Calculated properties

PET-OMAD-S (machine-learned potential) gives selenium substituting for tellurium (3-fold site) in AgITe3 in Pmna, No. 53 (1 in every 24 substituted) a substitution energy of -0.06 eV.
r²SCAN+SOC gives antimony substituting for bismuth in Bi2O5Sr2 in P2_1/c, No. 14 (1 in every 8 substituted) (remark: doubtful: it includes the strain energy of another functional's geometry) a substitution energy of -0.94 eV.
DFT (LDA) gives zinc substituting for aluminum in ordered In0.5Al0.5S in Ima2, No. 46 (1 in every 8 substituted) (remark: doubtful: it includes the strain energy of another functional's geometry) a substitution energy of 1.49 eV.
optB88-vdW gives Au substituting for Ru in Nb6MoRu in I4/mmm (1 in 4) (remark: doubtful: it includes the strain energy of another functional's geometry) a substitution energy of 0.87 eV.
vdW-DF-cx gives bismuth substituting for tin in antiperovskite Ca3OSn (1 in every 8 substituted) (remark: doubtful) a substitution energy of -0.04 eV.
r²SCAN+rVV10 predicts that cadmium substituting for zinc (site 1 of 4) in ordered Mg0.125Zn0.875O in C2/m, No. 12 (1 in every 21 substituted) has a substitution energy of 1.12 eV.
DFT-PBEsol predicts that Sc substituting for Ta in A15 Ta3Au in Pm-3n (1 in 24) has a substitution energy of -0.48 eV.
MACE-MPA-0+D3(BJ) (machine-learned potential) predicts that tellurium substituting for titanium in cubic O3SrTi (1 in every 7 substituted) has a substitution energy of 7.30 eV.
DFT-HSE06 gives silver substituting for mercury in ordered Hg0.25Zn0.75Se in P3m1, No. 156 (1 in every 4 substituted) (remark: doubtful: it includes the strain energy of another functional's geometry) a substitution energy of 0.82 eV.
PBEsol+D3(BJ) predicts that chlorine substituting for iodine (next to 1 Ge) in GeHgI6K2 in R3, No. 146 (1 in every 24 substituted) (remark: doubtful: it includes the strain energy of another functional's geometry) has a substitution energy of -0.53 eV.
DFT-r2SCAN predicts that lithium substituting for mercury in Ag2HgSnTe4 in I-42m, No. 121 (1 in every 4 substituted) (remark: doubtful) has a substitution energy of -1.24 eV.
PET-OMat-S (machine-learned potential) predicts that germanium substituting for tin in AgAu2In2Sn in P-4m2, No. 115 (1 in every 4 substituted) has a substitution energy of 0.48 eV.
rev-vdW-DF2 gives carbon substituting for boron in B2GaTa5 in Fmmm, No. 69 (1 in every 8 substituted) (remark: doubtful: it includes the strain energy of another functional's geometry) a substitution energy of 0.74 eV.
DFT-PBEsol gives zinc substituting for nickel (4-fold site) in Ge4Ni3PtSr2 in C222, No. 21 (1 in every 9 substituted) a substitution energy of 0.17 eV.
SevenNet-0 (machine-learned potential) gives bismuth substituting for tin in Ca2O4Sn in Imma, No. 74 (1 in every 4 substituted) a substitution energy of 2.19 eV.
DFT-PBEsol gives mercury substituting for copper in Cs5CuO2Te in P4/mmm, No. 123 (1 in every 4 substituted) a substitution energy of 1.20 eV.
r²SCAN+rVV10 predicts that molybdenum at a substitutional site in α-Sn in Fd-3m, No. 227 (1 in every 32 substituted) has a substitution energy of 3.16 eV.
DFT (LDA) gives tellurium substituting for antimony (site 2 of 8) in ordered Ga0.625Al0.375Sb in Cm, No. 8 (1 in every 24 substituted) (remark: doubtful: it includes the strain energy of another functional's geometry) a substitution energy of 0.26 eV.
r²SCAN+SOC predicts that In substituting for Zn (site 1 of 3) in CdHg2Zn3S6 in P3m1 (1 in 12) (remark: doubtful) has a substitution energy of 1.13 eV.
PET-OMAD-S (machine-learned potential) gives lead substituting for magnesium in LaMg2Pd in Cmcm, No. 63 (1 in every 12 substituted) a substitution energy of -0.97 eV.
DFT-PBEsol gives Pd substituting for Al in Ti3AlC in R-3m (1 in 7) a substitution energy of -0.04 eV.
DFT-r2SCAN gives germanium substituting for indium (site 1 of 3) in GaIn3N6Sc2 in P3m1, No. 156 (1 in every 9 substituted) a substitution energy of 1.51 eV.
WC gives F substituting for O in Cu6ZnO8 in I4/mmm (1 in 16) (remark: doubtful: it includes the strain energy of another functional's geometry) a substitution energy of -0.84 eV.
DFT-PBEsol predicts that zinc substituting for gallium in Al3As3GaP in Pmm2, No. 25 (1 in every 4 substituted) (remark: doubtful) has a substitution energy of 0.88 eV.
DFT-PBEsol gives cadmium substituting for zinc in cubic O2Zn (1 in every 16 substituted) a substitution energy of 0.97 eV.
DFT-PBEsol predicts that phosphorus substituting for sulfur (site 2 of 3) in Hg2S3Se3Zn4 in P1, No. 1 (1 in every 6 substituted) has a substitution energy of 1.64 eV.
DFT-HSE06 gives indium substituting for silicon (site 4 of 5) in ordered Sn0.1Si0.9 in Cm, No. 8 (1 in every 45 substituted) (remark: doubtful) a substitution energy of 1.22 eV.
DFT-r2SCAN gives Zn substituting for Cd (site 2 of 3) in Cd5HgO6 in C2/m (1 in 15) a substitution energy of -0.11 eV.
DFT-HSE06 predicts that Bi substituting for Zn (site 1 of 2) in Cd2Hg3Zn3S8 in P-4 (1 in 6) (remark: doubtful: it includes the strain energy of another functional's geometry) has a substitution energy of 3.19 eV.
AM05 gives zinc substituting for copper (next to 8 Al and 2 Ru) in Al8Cu2IrRu in P422, No. 89 (1 in every 8 substituted) (remark: doubtful: it includes the strain energy of another functional's geometry) a substitution energy of 0.38 eV.
optB88-vdW gives tellurium substituting for selenium (site 1 of 2) in ordered PbS0.25Se0.75 in Cmmm, No. 65 (1 in every 12 substituted) (remark: doubtful: it includes the strain energy of another functional's geometry) a substitution energy of 0.47 eV.
DFT-PBEsol predicts that sulfur substituting for tellurium in chalcopyrite AgAlTe2 (1 in every 16 substituted) has a substitution energy of -0.68 eV.